crystal, space group, method, bandgap calculated with spin–orbit coupling (SOC) [eV]
trigonal Zn41Sr21Si3P40, P3, LAK, 1.19